Crystal & System & Method & Remark & Result \\
\hline
an O vacancy with added S near the interface of SiO2 on Si0.5Ge0.5(001) strained to Si & 0.3 Å into the Si0.5Ge0.5 from interface 1 & HSE06 hybrid DFT & one site in one model; not checked against measurements & detachment energy of sulfur as a free atom, with the charge state staying at 0 4.73 eV; energy cost of removing the bound S as a free atom with the Fermi energy at the valence band edge Ev of Si₀.₅Ge₀.₅ 4.73 eV; S binding energy Eb (free-atom reference, positive if bound, EF at Si₀.₅Ge₀.₅ midgap) 4.73 eV; binding energy relative to an isolated S atom with the Fermi level at the conduction band minimum of Si₀.₅Ge₀.₅ (positive = bound) 4.73 eV \\
(Si2O)≡Si• + S near the interface of HfO₂/SiO₂ on Si(001) & 0.6 Å below the upper SiO₂/Si(001) interface (interface 1), in the Si & HISS & one site in one model; the site was built around H, so may be tight; a lower structure may be missing; the passivant also bonds to other atoms; a nearby site is lower; a lower state of another sort isn't counted; not checked against measurements & detachment energy of sulfur as a free atom, with the charge state staying at +1 2.64 eV \\
near-interfacial V_O defect with one S atom added, a-SiO₂ on a-InGaZnO₄ & within non-crystalline SiO₂, 5.6 Å from interface no. 1 & HISS & one site in one model; a lower state of another sort isn't counted; not checked against measurements & S binding energy with EF at midgap of a-InGaZnO₄ (free-atom reference, positive = bound) 1.32 eV; binding energy Eb referenced to an isolated S atom, positive for a bound state, for the Fermi level at the conduction band minimum of amorphous InGaZnO₄ 3.46 eV \\